{"formula": "Cs3F2Cl", "sg": "P-3m1", "case": "(10-10) surface, 11.4 Å film", "xc": "r2SCAN+D4", "CBM depth below vacuum [eV]": 0.85}
{"formula": "SrLaIr2Ge4", "sg": "Amm2", "case": "(010) surface, 11.0 Å film", "xc": "r²SCAN", "mean distance to the closest neighbouring atom [Å]": 2.625, "slab thickness between the outermost nuclei [Å]": 9.167, "smallest interatomic separation [Å]": 2.393}
{"formula": "tetragonal ScFeAl₂(110) surface", "sg": "P4/mmm", "case": "6.2 Å slab", "xc": "HSE", "electronic density of states near the Fermi level (within about 0.2 eV) [states/eV per atom]": 0.410, "largest local magnetic moment (spin contribution) [μB]": 2.892}
{"formula": "rhombohedral SrPbSe₂", "sg": "R-3m", "xc": "DFT-LDA", "CBM effective mass [m₀]": 0.20}
{"formula": "hexagonal Mo₂GaB(11-20) surface", "sg": "P6₃/mmc", "case": "6.2 Å slab", "xc": "GGA-PBEsol", "E_vac − EF [eV]": 4.18}
{"formula": "Sc4RuCu2Ga", "sg": "R-3m", "case": "neutral Ga-on-Sc antisite (next to 4 Cu, 1 Ga, 3 Ru and 6 Sc), 32-atom cell", "xc": "GGA-PBEsol", "electronic density of states near the Fermi level (within about 0.4 eV) [states/eV per atom]": 0.603}
{"formula": "monoclinic K₂H₂MnOF₅", "sg": "P2₁/m", "case": "neutral F-site vacancy (next to 1 H and 1 Mn), 44-atom simulation cell", "xc": "HSE", "remark": "not the ground state", "total spin moment per cell [μB]": 17, "largest local magnetic moment (spin contribution) [μB]": 4.106}
{"formula": "orthorhombic WCo₅Pt₆(010) surface", "sg": "Cmmm", "case": "17.0 Å slab", "xc": "r2SCAN+rVV10", "electronic density of states near the Fermi level (within about 0.2 eV) [states/eV per atom]": 0.621, "spin polarization near the Fermi level [%]": -35.98, "largest local magnetic moment (spin contribution) [μB]": 2.195}